First-principles data

Calculations on La7Gd9Si8O40 (P1) with DFT (r2SCAN) yield a volumetric mass density of 6.17 g/cm³, a decomposition energy ΔEd (compound minus competing phases) of 2 meV/atom and a cohesive energy Ec of 6.94 eV atom⁻¹.

With r2SCAN+U, we obtain for MnVO4 (I41md) a net magnetic moment μ of 0.67 μB per atom.

With r2SCAN+rVV10, we obtain for Cs6O3Te2 (Pm-3m) a bulk modulus B0 of 21 GPa.

With DFT (r2SCAN), we obtain for Co16Si7BP8(012) (P1) (spin-unpolarized) an E_surf of 2.17 J/m^2.

With DFT (r2SCAN), we obtain for Hf3Sb2 (I4/mmm) an E_f of -0.41 eV atom⁻¹.

Calculations on the (20-1) surface of Cs4Bi2S (C2/m) with DFT (r2SCAN) yield an adsorption energy of the undissociated CO2 molecule with the r²SCAN meta-GGA of -0.73 eV.

With DFT (r2SCAN), we obtain for LiGdMg6Ga8Al8O32 (P1) a bulk modulus B0 of 195 GPa.

Calculations on SmFe2Si2 (I4/mmm) with DFT (r2SCAN) yield a cell volume per atom of 16.1 A^3/atom.

Calculations on AlTe (P63/mmc) with DFT (r2SCAN) yield a r2SCAN electronic dielectric constant of 7.53.

With DFT (r2SCAN), we obtain for Ba2TaSb3 (Pnma) a rigidity modulus of 17 GPa and a Young's modulus E of 43 GPa.

With DFT (r2SCAN), we obtain for In5Ga2N7 (P21) a volumetric mass density of 6.76 g/cm³, a decomposition energy ΔEd (compound minus competing phases) of 15 meV/atom and a cohesive energy Ec of 3.90 eV atom⁻¹.

When TiC (Fm-3m) is measured, the work function is 3.35 eV (thermionic emission). Calculations on rock-salt TiC (Fm-3m) with r2SCAN, for its lowest face yield a specific surface energy of 1.78 J/m^2 and an electron work function of 4.61 eV.

With DFT (r2SCAN), we obtain for Rb2BeSiO4 (P63mc) a rigidity modulus of 65 GPa and a Young's modulus E of 161 GPa.

Calculations on MnTi4O10(211) (I41/a) (on: cation) with r2SCAN+U yield a H2O adsorption energy (ΔE_ads) at a cationic metal or metalloid center of -1.03 eV, a NH3 adsorption energy (ΔE_ads) at a cationic metal or metalloid center of -1.51 eV and a cation-site adsorption energy of H2O relative to that of NH3 of 0.48 eV.

Calculations on the (110) surface of LiHg2InS4 (Pmn21) with r2SCAN+rVV10 yield an E_surf of 0.36 J/m^2.

Calculations on NiGe2 (Cmce) with DFT (r2SCAN) yield a bulk modulus B0 of 124 GPa.

Calculations on ZrZnGe (Pnma) with DFT (r2SCAN) yield a cell volume per atom of 17.1 A^3/atom.

With r2SCAN+rVV10, we obtain for Mg16GeTe18 (P3) a net magnetic moment μ of 0.00 μB per atom.

Calculations on RbNi3In4 (R-3m) with r2SCAN+rVV10 yield a net magnetic moment μ of 0.00 μB per atom.

Calculations on Na2HfMoO6 (P-31c) with hybrid DFT (HSE06) yield a computed energy band gap of 4.15 eV.

Calculations on Zn27Se26 (F-43m) with DFT (r2SCAN) yield a computed energy band gap of 1.86 eV.

With r2SCAN+rVV10, we obtain for Li8Zn2As2Se3 (R-3m) a computed energy band gap of 1.11 eV.

Calculations on CaAgSF (Ibam) with r2SCAN+rVV10 yield an E_f of -2.27 eV atom⁻¹.

Calculations on the (0001) surface of BaSrMg4N4 (P-3m1) with DFT (r2SCAN) yield an E_surf of 0.68 J/m^2.